{"formula": "Ba₄NaSb₃O₁₂", "sg": "Im-3m, no. 229", "case": "K(Ba) defect, at the chemical potential limit most favorable to the defect", "xc": "r²SCAN with HSE06 band edges", "remark": "further charges may be stable", "formation energy (E_F = E_g/2) [eV]": 0.73}